r2SCAN run on Ga2TaSbO8 (Cmmm), neutral O vacancy (next to 1 Ga, 1 Sb and 1 Ta), 24-atom cell, from the pure elements finished: formation energy = 3.8 eV